{"compound": "Sr₂ZnNSb", "space_group": "P2₁/m", "system": "neutral Sb_Zn defect, supercell size: 30 atoms", "method": "PBEsol", "remark": "doubtful: the moment doesn't fit the electron count, so bands are partly filled on this k-mesh", "theoretical energy gap between occupied and unoccupied states [eV]": 0.000}
{"compound": "Mg2Pd4Sn3", "system": "(001) film, about 9 Å thick ({0001} on the underlying hexagonal axes)", "method": "LDA", "WF [eV]": 4.86}
{"compound": "Co4Hf2SiGe3", "space_group": "Amm2", "method": "HISS+SOC", "theoretical VBM–CBM gap [eV]": 0.00}
{"compound": "Pb₂SeO₄F₂", "space_group": "C2/c", "method": "r2SCAN+rVV10", "formation energy per atom [eV atom⁻¹]": -1.60}